First-principles data

Formula  Space group  Case  Functional  Remark  Result
LaIrIn2  Cmcm, orthorhombic  Cu as a dilute alloying solute  r2SCAN meta-GGA  it replaces Ir  enthalpy of dissolution per solute atom at saturation 0.32 eV; solute relaxation volume 0.1 Å³ per solute atom
CaAuGa6  P4/mmm, tetragonal  (101) slab, terminated by half a plane of Ca, with Ga beneath  r2SCAN meta-GGA  -  outward displacement of the outermost Ca atoms relative to the slab centre -0.46 Å
TeSe  P1  Sb on Se's site, site 1a at 0.73 0.77 0.84  r²SCAN+rVV10 with HSE06 band edges  further charges may be stable  (0/-1) CTL above the VBM 0.01 eV; (0/-1) CTL below the CBM 1.01 eV
β-silicon nitride  P63/m, hexagonal  interstitial Mn (Mn_i) diffusion, q=0, unpaired electrons: 3  HSE06 hybrid DFT  -  migration barrier E_m in the [0 0 1] direction 0.34 eV
SrCo(SeO4)2  R-3  (10-14) surface, ending in O over O and O, from the bulk band edges  HSE06 hybrid DFT  -  E_vac − E_VBM 7.97 eV
InAlSb2  P-4m2, tetragonal  point defect V_Al  HSE06 hybrid DFT  -  (+3/+1) CTL above the VBM 0.02 eV; (+3/+1) CTL below the CBM 1.24 eV; (+1/-2) CTL above the VBM 0.54 eV; (+1/-2) CTL below the CBM 0.72 eV; (-2/-3) CTL above the VBM 0.72 eV; (-2/-3) CTL below the CBM 0.54 eV
bixbyite indium oxide  Ia-3, cubic  (Sn_In + Si_In) complex  PBE0  -  binding energy (Si_In^+1 + Sn_In^+1 ⇌ (Si_In–Sn_In)^+2, energy cost of separating the pair) -0.25 eV
cubic perovskite CsHgF3  Pm-3m, cubic  (210) slab, terminated by half a plane of CsF, with HgF2 beneath, from the bulk band edges  HSE06 hybrid DFT  -  E_vac − E_VBM 6.41 eV
olivine-type calcium thiosilicate  -  point defect S_Si, in the growth that favours it most  r²SCAN with HSE06 band edges  -  defect formation energy at mid-gap 2.32 eV
tetradymite (Bi2Te2S)  -  Bi vacancy diffusion, ion charge: 3, path: the easiest  r²SCAN+rVV10 on a learned potential's paths  -  migration energy barrier 1.39 eV
Ta3AlC2  P63/mmc, hexagonal  Al vacancy diffusion, path: the easiest  r²SCAN on a learned potential's paths  -  migration energy barrier 0.66 eV
Sr4SeS3  C2/m, monoclinic  point defect N_S, site 4i at 0.25 0 0.75  r²SCAN+rVV10 with HSE06 band edges  further charges may be stable  N_unpaired (q = +2) 1; N_unpaired (q = 0) 1; N_unpaired (q = -1) 0.00
Ba3Sc4O9  R-3m, rhombohedral  (0001) slab, Sc-terminated, with 3 O beneath  r2SCAN meta-GGA  -  surface energy 1.59 J m-2
InGaZnO4  -  N migration by the interstitial mechanism, ordered crystalline, charge -1  CCSD(T) embedded in RPA+  this method missed its lab check  activation energy for migration along [0 1 0] 1.14 eV
Ba3Nb2O2(PO4)4  P-1  Ti on Nb's site  r²SCAN with HSE06 band edges  -  luminescence band width at 300 K for capture of an electron by the defect with charge 0 0.85 eV
In2Se2S  I41md, tetragonal  point defect V_In  r²SCAN+rVV10 with HSE06 band edges  further charges may be stable  N_unpaired (q = +1) 0.00; N_unpaired (q = -1) 0.00; N_unpaired (q = -2) 1; N_unpaired (q = -3) 0.00